hexagonal La2O3(0001) hydroxylated to 10.0 OH groups/nm², C atom (in C7H12NOZr; bonded to 3 H and N; one of 2 alike) of the adsorbed product of the step O-Zr(C5H5)(NMe2)2* + H2O → O-Zr(C5H5)(NMe2)(OH)* + HNMe2 (earlier: ZrCp(NMe2)3 binds at O-H and loses NMe2 as HNMe2), adsorption density 0.83 nm⁻² | r2SCAN on r2SCAN+rVV10 geometries (remark: one of several forms of this termination; the surface is metastable, as it has a lower form; the product may have lower forms) | Bader charge on C in the ground state 0.37 e
bare Ge(100), with buckled dimers (p(2×2)), C atom (bonded to N and 2 C; one of 2 alike) of intact adsorbed benzotriazole, coverage 0.78 per nm² | r2SCAN on r2SCAN+rVV10 geometries | Bader charge on C in the ground state 0.40 e | difference between the highest and lowest initial-state C 1s shifts of like atoms 0.27 eV